DFT results

* N_O in a-InGaZnO4, first coordination shell of the O site before defect formation: Ga 1.90 Å, Zn 2.13 Å, In 2.18 Å, In 2.25 Å: HSE06 hybrid DFT (remark: a learned potential made the glass; not checked against measurements, and a related check on crystals missed; one site in one model) reaction energy of filling the O vacancy (negative if favourable) (from ½N2, charge 0 when empty and -1 when filled, Fermi level at the conduction band minimum) 0.05 eV, reaction energy of filling the O vacancy (negative if favourable) (from ½N2, charge +2 when empty and -1 when filled, Fermi level at the conduction band minimum) -0.05 eV